First-principles data

In(CH3)3/Ta(110) (clean surface), coverage 0.81 per nm², intact by rev-vdW-DF2 (remark: at best metastable, as a reacted form is lower in r2SCAN+rVV10) → shortest bond from adsorbate In to surface Ta 2.85 Å